Computed values

At the LDA on r²SCAN+rVV10 geometries level, an isolated slab with 6 metal-atom layers built from bulk P21/c HfO<sub>2</sub> in the (-111) orientation (bare, doped with 2 Gd for Hf and 1 O vacancy per 44 Å² cell, dopants in the outermost cation layer) (remark: the same calculation in r2SCAN+rVV10 missed its lab check) shows an energy of segregation from the middle of the film (negative if exothermic) of -1.215 eV per Gd.
At the r²SCAN+rVV10 level, a substrate-free Hf<sub>0.5</sub>Zr<sub>0.5</sub>O<sub>2</sub> film with a thickness of 6 cation layers, cut parallel to the (001) plane of the polar Pca21 crystal (polar axis c, Hf and Zr in alternate planes, 1×2 cell, with 2 × (OH⁻ added on the positive face and H⁺ added on the negative face), doped with 2 Gd for Hf and 1 O vacancy per 53 Å² cell, dopants in the outermost cation layer at the polarization's positive face) (remark: this method missed its lab check; includes a lasting rearrangement of the host; the doped film is only metastable with the dopants in the middle) shows an energy of segregation from the middle of the film (negative if exothermic) of -0.534 eV per Gd.